Calculated properties

Formula	Case	Method	Remark	Result
a-InGaZnO (In:Ga:Zn = 1:1:2)	Zn atom (bonded to 4 O; 3.03 Å from the defect) at an O vacancy holding two H (charge +2; as one H on metal and a hydroxyl; the missing O was bonded to 2 In and 2 Zn; nearest metals Zn at 1.8 Å, In at 2.1 Å, In at 2.4 Å, Zn at 3.0 Å and Ga at 3.4 Å)	r2SCAN	such values missed their lab check; a learned potential made the glass	quadrupole coupling C_Q of ⁶⁷Zn 31.0 MHz; field-gradient asymmetry η 0.27
interstitial O in loosely packed, low-density amorphous InGaZnO4 (5.53 g/cm³)	at a site where it rests at charge 0 as a peroxide ion, with O bonded to Zn at 1.98 Å, In at 2.17 Å, and O bonded to Ga at 1.99 Å, Zn at 2.05 Å, In at 2.57 Å, Fermi level at the conduction band minimum, against ½O2	DD-PBE0	a learned potential made the glass; not checked against measurements, and a related check on crystals missed; a single hole may be bound too weakly; one site in one model	formation energy (charge -1) 0.26 eV
amorphous Al2O3 with 7.2 OH per nm²	reaction [C6H6N]* + W(CO)6 → [C6H6N]W(CO)5* + CO at a full inhibitor layer of aniline (bound by aniline + OH* → C6H6N* + H2O; 4.5 per nm²), 1.11 nm² cell, gas at 10 Pa	transition-state theory on HSE06-D3(BJ)//r²SCAN+rVV10	not checked against measurements; a structure isn't fully relaxed; from a constrained structure, not a true saddle; one patch of a glass that a learned potential made; the final products' energy is unknown; the slab has a lower form; with estimated vibrations	log10 of the net rate per site in s⁻¹, ignoring competing reactions (150 °C) -57.2; log10 of the net rate per site in s⁻¹, ignoring competing reactions (250 °C) -46.4; log10 of the net rate per site in s⁻¹, ignoring competing reactions (350 °C) -39.0
O vacancy near the interface of HfO2/SiO2 on the Si(001) substrate	0.3 Å into the Si from interface 1, the upper (001) face of Si against SiO2, total charge 0, reaction: Si-Si + NH3 → Si-NH2 + H-Si	HISS + transition-state theory with a kT/h prefactor	one path at one site in one model; not checked against measurements	log10 of the zero-point-corrected forward rate per second (at 125 °C) -36.4; log10 of the zero-point-corrected forward rate per second (at 400 °C) -16.0; log10 of the zero-point-corrected reverse rate per second (at 125 °C) -5.7; log10 of the zero-point-corrected reverse rate per second (at 400 °C) 2.1
gaseous Zr(SiH3)4	name: tetrakis(silyl)zirconium	binary-encounter-Bethe (BEB) theory on Hartree-Fock orbitals with an ωB97M-V threshold	not checked against measurements; Hartree-Fock's electronic state may differ from DFT's	peak total electron-impact ionization cross section 23.6 Å²; electron energy at the peak of the ionization cross section 58 eV
amorphous In-Ga-Zn oxide (In:Ga:Zn = 2:1:1)	O atom (neighbours Ga at 1.90 Å (which has 3 O), Zn at 2.02 Å (4 O), In at 2.21 Å (6 O), In at 2.22 Å (6 O); 2.51 Å from the defect) at an O vacancy (charge +1; the missing O was bonded to 1 In and 2 Ga; nearest metals Ga at 1.8 Å, In at 2.0 Å, Ga at 2.2 Å, Zn at 3.4 Å and In at 3.6 Å)	HSE06 on r²SCAN geometries	not checked against measurements; a learned potential made the glass; this form is never the stable one in HSE06	isotropic ¹⁷O hyperfine coupling -45.8 MHz; principal ¹⁷O hyperfine value (smallest in size) -37.9 MHz; principal ¹⁷O hyperfine value (middle in size) -38.2 MHz; principal ¹⁷O hyperfine value (largest in size) -61.4 MHz
gaseous PhCN	name: benzonitrile	CCSD(T)//ωB97X-D3(BJ)	not checked against measurements	anion vertical detachment energy 0.09 eV
amorphous In2O3	O atom (bonded to 3 In; 2.70 Å from the defect) at interstitial H (charge -1; as H on metal; nearest metals In at 1.8 Å, In at 2.0 Å, In at 2.2 Å, In at 3.0 Å and In at 3.4 Å)	HSE06 on r²SCAN geometries	such values missed their lab check; a learned potential made the glass; usually not the lowest form at this charge; includes a lasting rearrangement of the glass	quadrupole coupling C_Q of ¹⁷O 4.78 MHz
S-for-Ni substitution at the coincidence-type interphase boundary between (110)-oriented NiAl and (0001)-oriented Ru	one solute atom per 0.93 nm², matched at 8:15 surface cells, rotated by 30°, Ru strained by -0.2% and -2.2%	r2SCAN	not checked against measurements; an idealized interface, with no sites tried inside the Ru; the conductor would break within itself first	free-surface segregation energy from a substitutional site in bulk NiAl (negative if bound) (solute on the Ru fracture surface) -4.19 eV
cluster of 2 iridium atoms on the (100) face of silicon (2×1 reconstruction), with one OH and one H coadsorbed on every dimer and all OH lined up on one side of the row	lowest form found, including any reaction with the surface	HSE06+D3(BJ)//r²SCAN+rVV10	the same calculation in r2SCAN+rVV10 missed its lab check; an atom lies within the surface; it reacts with the surface, and a lower structure may well be missing	binding energy per atom against isolated adatoms (positive if bound) 0.35 eV; binding energy per atom against free atoms (positive if bound) 6.08 eV
gas-phase reaction BH2(OH) → BH(OH) + H	-	ωB97M-V//PBE0-D3(BJ)	not checked against measurements	bond dissociation enthalpy at 298 K 438.4 kJ/mol; Gibbs energy of reaction at 298 K and 1 bar 404 kJ/mol; Gibbs energy of reaction at 500 K and 1 bar 380 kJ/mol; Gibbs energy of reaction at 700 K and 1 bar 354 kJ/mol
*SiHN(C(CH3)(NCH3))(CH3) → *Me-amd + *SiH on NiSi(111) (Ni/Si-term.)	Me-amd: N,N'-dimethylacetamidinate	rev-vdW-DF2	the saddle has no imaginary mode on a rigid slab	N-Si distance in the transition state (breaking bond) 1.99 Å; net Bader charge on the adsorbate in the transition state -0.39 e; zero-point correction to the forward barrier 0.00 eV
vacant O site near the boundary between a nitrided SiO2 film and the polar faces of the 4H polytype of SiC	0.6 Å into the amorphous SiO2 from interface 2, the C face, (000-1), of 4H-SiC against nitrided SiO2, at a site bonded to 1 C + 1 Si	HSE06	one site in one model	net spin moment (charge state 0) 0.00 μB; shortest distance across the vacancy, C-Si (charge state 0) 1.96 Å
substitutional Hf at the Ti site 1.0 Å below the Si-terminated C54-TiSi2(111) surface	axes a < b < c	RPBE on rescaled rev-vdW-DF2 geometries	the same calculation in rev-vdW-DF2 missed its lab check on pure metals; the clean surface is partly reconstructed	substitution energy (Hf taken from solid Hf, Ti returned to solid Ti) 0.24 eV; segregation energy (from the like site 4.7 Å deep, negative if this site is favored) -0.11 eV
cleavage of the CH3–H bond in gas-phase CH4	-	CCSD(T)//ωB97X-D3(BJ)	not checked against measurements	bond dissociation energy at 0 K 4.44 eV
wurtzite GaN with Sc on 41.7% of the cation sites	(0001) film at +3% biaxial strain, one quasi-random Ga28Sc20N48 cell, lowest unconstrained path found for polarization reversal in 48 formula units	LDA	not checked against measurements	switching barrier 46.2 meV per formula unit